Calculated properties

Calculations on the reaction Si-O + HCl → Si-Cl + H-O of one molecule with one Si-O bond in SiO2 (amorphous, densified) (in the product for a single 1.65 Å bond picked because its product lies low, with 4 O on the attacked Si and 2 Si on the leaving O at 123° to the bond) with r²SCAN+rVV10 (remark: the glass is a bond-switching model) yield a Si–O distance (attacked atom to leaving atom) of 2.78 Å, a distance from the molecule-derived Cl to the attacked Si site of 2.04 Å, a distance of the transferred hydrogen atom from the molecule's chlorine atom of 2.90 Å and a separation between the departing oxygen and the hydrogen being transferred of 0.97 Å.
Calculations on the reaction Si-O + H2 → Si-H + H-O of one molecule with one Si-O bond in vitreous Si4O5N2 (at one 1.69 Å bond picked for a low transition state, with the attacked Si bonded to 3 N and 1 O, and the leaving O to 2 Si at an angle of 94° to the bond, with the molecule beside it, before it reacts) with r²SCAN+rVV10 (remark: a learned potential made the glass) yield a Si–O distance (attacked atom to leaving atom) of 1.69 Å, a Si–H distance (attacked atom to the molecule's attacking atom) of 3.26 Å, an internuclear distance r between the attacking and transferred H atoms of the molecule of 0.75 Å and a separation between the departing oxygen and the hydrogen being transferred of 3.70 Å.
Calculations on the reaction Si-O + H2S → Si-SH + H-O of one molecule with one Si-O bond in organosilicate glass (SiCOH) with one methyl group to each Si (modelled as Si22C22O33H66) (at one 1.64 Å bond picked for a low transition state, with the attacked Si bonded to 3 O and 1 C, and the leaving O to 2 Si at an angle of 127° to the bond, at the transition state) with r²SCAN+rVV10 (remark: the glass is a bond-switching model) yield a Si–O distance (attacked atom to leaving atom) of 2.11 Å, a distance from the molecule-derived S to the attacked Si site of 2.35 Å, a distance of the transferred hydrogen atom from the molecule's sulfur atom of 2.11 Å and a separation between the departing oxygen and the hydrogen being transferred of 0.99 Å.
With r²SCAN+rVV10, we obtain for the reaction Si-O + CH3OH → Si-OCH3 + H-O of one molecule with one Si-O bond in organosilicate glass (SiCOH) with CH3/Si = 1/3 (Si30C10O55H30 model) (reactant complex at a single typical site: bond length 1.64 Å, Si under attack with 3 O and 1 C neighbors, departing O with 2 Si neighbors and a bond angle of 132°) (remark: the glass is a bond-switching model) a Si–O distance (attacked atom to leaving atom) of 1.64 Å, a distance from the molecule-derived O to the attacked Si site of 5.06 Å, a distance of the transferred hydrogen atom from the molecule's oxygen atom of 0.97 Å and a separation between the departing oxygen and the hydrogen being transferred of 4.58 Å.
With r²SCAN+rVV10, we obtain for the reaction Si-O + NH3 → Si-NH2 + H-O of one molecule with one Si-O bond in vitreous Y2Si2O7 (at one 1.61 Å bond picked for a low transition state, with the attacked Si bonded to 4 O, and the leaving O to 1 Si and 2 Y at angles of 120° and 130° to the bond, at the transition state) (remark: a learned potential made the glass; other bonds change too; the attacked bond doesn't fully break; a higher saddle may lie on the way) a Si–O distance (attacked atom to leaving atom) of 1.73 Å, a distance from the molecule-derived N to the attacked Si site of 2.29 Å, a distance of the transferred hydrogen atom from the molecule's nitrogen atom of 2.09 Å and a separation between the departing oxygen and the hydrogen being transferred of 0.98 Å.
With r²SCAN+rVV10, we obtain for the reaction Si-O + NH3 → Si-NH2 + H-O of one molecule with one Si-O bond in vitreous TiSi2O6 (after reaction at a typical 1.61 Å bond between the Si under attack (4 O neighbors) and the leaving O (2 Si neighbors, bond angle 134°)) (remark: a learned potential made the glass; other bonds change too; the attacked bond doesn't fully break) a Si–O distance (attacked atom to leaving atom) of 1.99 Å, a distance from the molecule-derived N to the attacked Si site of 1.81 Å, a distance of the transferred hydrogen atom from the molecule's nitrogen atom of 2.63 Å and a separation between the departing oxygen and the hydrogen being transferred of 0.98 Å.
With r²SCAN+rVV10, we obtain for the reaction Si-O + H2S → Si-SH + H-O of one molecule with one Si-O bond in amorphous SiOCN with 11 at.% H (Si40O40N18C10H14 model) (product of attack on Si with 4 O ligands, at one bond of length 1.63 Å selected for a low TS, leaving O attached to 2 Si at 156° relative to the bond) (remark: the glass is a bond-switching model) a Si–O distance (attacked atom to leaving atom) of 2.66 Å, a distance from the molecule-derived S to the attacked Si site of 2.12 Å, a distance of the transferred hydrogen atom from the molecule's sulfur atom of 3.63 Å and a separation between the departing oxygen and the hydrogen being transferred of 0.97 Å.
Calculations on the reaction Si-O + NH3 → Si-NH2 + H-O of one molecule with one Si-O bond in vitreous ZrSiO4 (reactant state with adjacent molecule, typical Si–O bond 1.68 Å, attacked Si with 4 O, leaving O bonded to 2 Si and 1 Zr, angles to the bond 87° and 123°) with r²SCAN+rVV10 (remark: a learned potential made the glass; other bonds change too) yield a Si–O distance (attacked atom to leaving atom) of 1.68 Å, a distance from the molecule-derived N to the attacked Si site of 3.47 Å, a distance of the transferred hydrogen atom from the molecule's nitrogen atom of 1.02 Å and a separation between the departing oxygen and the hydrogen being transferred of 3.54 Å.